First-principles data

H-covered Si(001)-2×1, with one Ge atom just under the site, reaction H* + H* → H2(g) (recombinative desorption) at the two atoms of one dimer (Si-H and Si-H), periodic surface cell, 2.36 nm²
functional: transition-state theory on HSE06-D3(BJ)//r²SCAN+rVV10
remark: r2SCAN+rVV10 missed its lab check on barriers
log10(k/s⁻¹) at 400 °C: -5.9
log10(k/s⁻¹) at 600 °C: -1.4
log10(k/s⁻¹) at 800 °C: 1.3
log10(k/s⁻¹) at 1000 °C: 3.3

polar orthorhombic (Pca21) ZrO2 with Sr on 6.25% of the cation sites and compensating vacancies on 3.12% of the O sites, with the dopants filling adjacent cation planes in turn, normal to the polar phase's b axis, stress-free, Zr30Sr2O62 cell, uniform polarization reversal with oxygen crossing the cation planes, through Pbcm
functional: DFT (r2SCAN)
remark: the same calculation in r2SCAN+rVV10 missed its lab check; real films switch at far lower fields
theoretical intrinsic coercivity from the steepest slope of the polarization-reversal path, forward: 18.0 MV/cm
backward intrinsic coercive field (maximum-slope estimate from the switching path): 18.0 MV/cm

InGaZnO4 in the amorphous phase, In atom (neighbours O at 2.02, 2.07, 2.08 and 2.18 Å; nearest metal Ga at 2.98 Å; 1.85 Å from the defect) at an O vacancy holding one H (charge 0; as H on metal; the missing O was bonded to 2 In, 1 Ga and 1 Zn; nearest metals In at 1.9 Å, In at 2.1 Å, Zn at 2.2 Å, Ga at 3.3 Å and Ga at 3.4 Å)
functional: DFT (r2SCAN)
remark: a learned potential made the glass; it may ionize in a larger cell; this form is never the stable one in HSE06
Ns↑ − Ns↓ in the atom's PAW sphere: 0.013 electrons
p contribution to the atom's net spin in its projector augmented-wave (PAW) sphere: 0.016 electrons
d contribution to the atomic spin moment inside the PAW sphere: 0.012 electrons

reaction IrO(EtCp)* → IrO* + (EtCp)* on Ir(111)
functional: RPBE//rev-vdW-DF2
remark: this method puts whole depositions too far uphill
reaction energy at infinite separation of the adsorbed species: -0.55 eV

pristine W(110), (diisopropylamino)silane adsorbed on a full inhibitor layer of butanethiol (bound by BuSH → C4H9* + S* + ½ H2; 2.7 per nm²), simulation cell cross-section 1.48 nm²
functional: transition-state theory on optB88-vdW//r²SCAN+rVV10
remark: not checked against measurements; the inhibitors move aside, over an unknown barrier; with estimated vibrations
kB T² d ln k_des/dT for molecular desorption at 250 °C: 1.45 eV
log10 of the molecular desorption rate constant in s⁻¹ at 150 °C: 1.5
log10 of the molecular desorption rate constant in s⁻¹ at 250 °C: 4.8
log10 of the molecular desorption rate constant in s⁻¹ at 350 °C: 7.0

amorphous In-Ga-Zn-O (In:Ga:Zn = 2:1:2), O atom (of a hydroxyl; neighbours Ga at 1.91 Å (which has 4 O), Zn at 2.08 Å (5 O), In at 2.57 Å (6 O); H at 0.997 Å; 1.0 Å from the defect) at interstitial H (charge +1; as a hydroxyl; nearest metals Ga at 2.3 Å, Ga at 2.5 Å, Zn at 2.7 Å, Ga at 3.3 Å and In at 3.3 Å), smeared by 1 eV, energy axis anchored to the peak position measured for ZnO
functional: r²SCAN with half a core hole
remark: such values missed their lab check; a learned potential made the glass; includes a lasting rearrangement of the glass
O K-edge absorption threshold (taken at a cross-section of 0.25 Mb): 534.00 eV
centroid energy of the O K-edge absorption spectrum between 528 and 548 eV: 540.34 eV
photon energy of the 1st of 3 absorption maxima at the oxygen K edge: 537.9 eV
hν at the 2nd of 3 O K-edge absorption maxima: 540.0 eV
energy position of peak 3 of 3 in the O K-edge absorption spectrum: 544.5 eV

Ag segregant at the O-terminated Cu(111)/SiO2(0001) coincidence interface (SiO2 as α-quartz), area per solute 0.66 nm², supercell with 4:1 surface cells, rotation angle 0°, in-plane strains in SiO2 of 2.8% and 2.8%
functional: RPBE
remark: the same calculation in r2SCAN missed its lab check; an idealized interface, with no sites tried inside the SiO2; the conductor would break within itself first; the bare oxygen-rich face may have a lower form
free-surface minus interface segregation energy per solute atom (Rice-Wang, negative = embrittling), with the solute on the Cu fracture surface: -0.60 eV

amorphous In-Ga-Zn oxide (In:Ga:Zn = 2:1:1), O atom (bonded to 1 In, 1 Ga and 1 Zn; 3.57 Å from the defect) at interstitial H (charge -1; as H on metal; nearest metals In at 1.7 Å, In at 2.1 Å, Zn at 2.5 Å, In at 3.2 Å and In at 3.4 Å)
functional: DFT (r2SCAN)
remark: such values missed their lab check; a learned potential made the glass; usually not the lowest form at this charge; includes a lasting rearrangement of the glass
¹⁷O quadrupole coupling constant (C_Q): 4.71 MHz
EFG tensor asymmetry: 0.89